Crystal & Symmetry & Functional & Remark & Average electron effective mass [m_e] \\
\hline
trigonal PbZnTe2 & P3m1, trigonal & MVS & - & 0.33 \\
hexagonal ordered Mg0.75Cd0.25O & P-6m2, hexagonal & revTPSS & - & 0.27 \\
orthorhombic ordered In0.75Al0.25Sb0.25As0.75 & Amm2, orthorhombic & r2SCAN meta-GGA & doubtful: the gap is so narrow that the bands may be inverted & 0.03 \\
monoclinic Cd2SbAsS4Br2 & Cm, monoclinic & EV93 & - & 0.61 \\
tetragonal Cu2InBSe4 & I-4, tetragonal & TASK & - & 0.15 \\
rhombohedral Cd2Al2O5 & R3m, rhombohedral & r2SCAN meta-GGA & - & 0.27 \\
monoclinic MoTeSe & Cm, monoclinic & r2SCAN+rVV10 & doubtful & 0.64 \\
rhombohedral Cs4BeAs2 & R-3m, rhombohedral & DFT (PBEsol) & - & 0.29 \\
tetragonal SrPbCl4 & P4/mmm, tetragonal & r2SCAN meta-GGA & - & 0.45 \\
trigonal CsInTe & P3m1, trigonal & DFT-LDA & - & 0.64 \\
cubic NaAu3TiTe4 & P-43m, cubic & MS1 & - & 0.27 \\
tetragonal CuAgZnTiS4 & I-4, tetragonal & DFT (PBEsol) & - & 1.27 \\